r²SCAN+rVV10 predicts that the (061) surface plane of InHg<sub>2</sub>Br (No. 63) (remark: perhaps lowered by a distortion) has a surface energy of 0.35 J/m². r²SCAN+rVV10 gives AuGa₅Te₈ (No. 111) a computed least direct gap of 0.58 eV.